Co impurity at the hcp Ru (20-21)[1-210] symmetric tilt GB (dopant on Ru site, 1.39 dopant atoms/nm²) was studied in LDA (remark: the functionals differ on the solute's moment), where its magnetic moment of the Co solute equals 0.00 Bohr magnetons.